Formula	Functional	Remark	Migration barrier of the interstitial O (along [1-10]) [eV]	Migration barrier of the interstitial O (along [11-1]) [eV]
O diffusion along the Σ3 (112)[1-10] symmetric tilt grain boundary in fcc Ir	PBEsol	the same calculation in r2SCAN missed its lab check	1.07	1.89